First-principles data

Formula & Case & Functional & Remark & Infrared intensity gained (per cell, as that of one line of the same height) [km/mol] \\
\hline
Si0.5Ge0.5(100), with OH on each dimer's Si and H on its Ge, on alternate sides of the row & gain peak (mostly the symmetric C-H stretch of CH3 bonded to N; the higher in wavenumber of 2 such) in the infrared difference spectrum (after less before, reacting groups only, field normal to the surface, 20 cm-1 line width) of the step O-H* + Hf(NMe2)4 → O-Hf(NMe2)3* + HNMe2, 1.2 nm² cell & r²SCAN+rVV10 & not checked against measurements; one random arrangement of the alloy; the product may have lower forms & 28 \\
4H-SiC(0001) with 1 ML of OH atop the surface Si atoms & gain peak (mostly the O-H stretch of weakly hydrogen-bonded OH bonded to Mo and Si; the lower in wavenumber of 2 such) in the infrared difference spectrum (after less before, reacting groups only, field normal to the surface, 20 cm-1 line width) of the step O-H* + MoO2Cl2 → O-MoO2Cl* + HCl, 1.0 nm² cell & r²SCAN+rVV10 & not checked against measurements; an idealized termination; the product may have lower forms & 12 \\
otherwise H-covered Ge(110) & gain peak (mostly the symmetric B-H stretch of BH2 bonded to two Ge) in the infrared difference spectrum (after less before, reacting groups only, field normal to the surface, 20 cm-1 line width) of the step B2H6(g) → BH3* + BH3(g) (at two bonded surface atoms (bare Ge and bare Ge)), 1.4 nm² cell & r²SCAN+rVV10 & not checked against measurements; the product may have lower forms & 20 \\
hydroxylated (001)-oriented monoclinic ZrO$_2$ surface with 7.5 × 10¹⁴ bridging OH/cm² & gain peak (mostly the O-H stretch of hydrogen-bonded OH bonded to two Zr) in the infrared difference spectrum (after less before, reacting groups only, field normal to the surface, 20 cm-1 line width) of the step O-H* + HfCl4 → O-HfCl3* + HCl, 1.1 nm² cell & r²SCAN+rVV10 & not checked against measurements; the product may have lower forms & 2.1 \\
clean Mo(110) surface & gain peak (mostly the rock of CH3 bonded to C) in the infrared difference spectrum (after less before, reacting groups only, field normal to the surface, 20 cm-1 line width) of the step SiH3(NiPr2) → SiH3* + NiPr2*, 1.1 nm² cell & r²SCAN+rVV10 & not checked against measurements; the product may have lower forms & 6.8 \\
Ir(111)-(2×2)-O (fcc hollow, 1/4 ML) & gain peak (mostly the C-C stretch of CH bonded to two C and Ru) in the infrared difference spectrum (after less before, reacting groups only, field normal to the surface, 20 cm-1 line width) of the step RuCp2 → C10H9Ru* + H* (RuCp2 dissociates at a C-H bond of a ring), 1.0 nm² cell & r²SCAN+rVV10 & not checked against measurements; the product may have lower forms & 3.9 \\
α-cristobalite SiO$_2$(101) surface with 4.9 single silanol groups per nm² & gain peak (mostly the O-H stretch of weakly hydrogen-bonded OH bonded to Mg and Si) in the infrared difference spectrum (after less before, reacting groups only, field normal to the surface, 20 cm-1 line width) of the step Mg-O-H* + HfCl4 → Mg-O-HfCl3* + HCl (earlier: MgCp2 binds at O-H and loses Cp as CpH, then H2O replaces the grafted group's Cp with OH, releasing CpH), 1.6 nm² cell & r²SCAN+rVV10 & not checked against measurements; other bonds also changed, which the equation doesn't show; the product may have lower forms & 180 \\
clean MgO(100) & gain peak (mostly the C-H stretch of CH3 bonded to N; the 2nd highest in wavenumber of 3 such) in the infrared difference spectrum (after less before, reacting groups only, field normal to the surface, 20 cm-1 line width) of the step SiMe3(NMe2) → SiMe3* + NMe2*, 1.4 nm² cell & r²SCAN+rVV10 & not checked against measurements; the product may have lower forms & 160 \\
a-InGaZnO$_4$ (6.9 OH/nm²) & gain peak (mostly the antisymmetric C-H stretch of CH3 bonded to Si) in the infrared difference spectrum (after less before, reacting groups only, field normal to the surface, 20 cm-1 line width) of the step O-H* + SiMe3(NMe2) → O-SiMe3* + HNMe2, 1.2 nm² cell & r²SCAN+rVV10 & not checked against measurements; one small patch, and a learned potential made the glass; the product may have lower forms & 9.5 \\
(0001)-oriented β-Si$_3$N$_4$ with 6.0 NH$_2$ and 6.0 NH surface species per nm² & gain peak (mostly the C-C stretch of CH bonded to two C) in the infrared difference spectrum (after less before, reacting groups only, field normal to the surface, 20 cm-1 line width) of the step N-H* + SiPh(OMe)3 → N-SiPh(OMe)2* + MeOH, 1.5 nm² cell & r²SCAN+rVV10 & not checked against measurements; the product may have lower forms & 4.6 \\
hydroxylated (0001)-oriented wurtzite ZnO surface with 5.6 × 10¹⁴ bridging OH/cm² & gain peak (mostly the O-H stretch of weakly hydrogen-bonded OH bonded to three Zn) in the infrared difference spectrum (after less before, reacting groups only, field normal to the surface, 20 cm-1 line width) of the step O-H* + MoO2Cl2 → O-MoO2Cl* + HCl, 1.1 nm² cell & r²SCAN+rVV10 & not checked against measurements; the slab has an unscreened polarization field; the product may have lower forms & 9.1 \\
clean Si(001)-2×1 & gain peak (mostly the Ge-H stretch of GeH bonded to three Si) in the infrared difference spectrum (after less before, reacting groups only, field normal to the surface, 20 cm-1 line width) of the step SnH4(g) → SnH3* + H* (at neighbouring atoms of two dimers in one row (bare Ge and bare Ge)), 2.4 nm² cell & r²SCAN+rVV10 & not checked against measurements; the product may have lower forms & 18 \\
hydroxylated bixbyite Y2O3(111), with 3.1 bridging OH per nm² & gain peak (mostly the symmetric C-H stretch of CH3 bonded to Si; the lower in wavenumber of 2 such) in the infrared difference spectrum (after less before, reacting groups only, field normal to the surface, 20 cm-1 line width) of the step O-H* + SiMe3(NMe2) → O-SiMe3* + HNMe2, 1.9 nm² cell & r²SCAN+rVV10 & not checked against measurements; the product may have lower forms & 1.3 \\
clean Al(111) surface & gain peak (mostly the rock of CH3 bonded to N; the 2nd highest in wavenumber of 3 such) in the infrared difference spectrum (after less before, reacting groups only, field normal to the surface, 20 cm-1 line width) of the step Hf(NMe2)4 → Hf(NMe2)3* + NMe2*, 1.1 nm² cell & r²SCAN+rVV10 & not checked against measurements; the product may have lower forms & 6.7 \\
bare monoclinic HfO$_2$ ($\bar{1}$11) slab & gain peak (mostly the antisymmetric C-H stretch of CH3 bonded to Si) in the infrared difference spectrum (after less before, reacting groups only, field normal to the surface, 20 cm-1 line width) of the step SiMe2(NMe2)2 → SiMe2(NMe2)* + NMe2*, 1.3 nm² cell & r²SCAN+rVV10 & not checked against measurements; the product may have lower forms & 9.1 \\